* Ta2WRh intermetallic in Fm-3m: LDA lowest Γ-point phonon frequency excluding acoustic modes (imaginary reported as negative) 149.1 cm⁻¹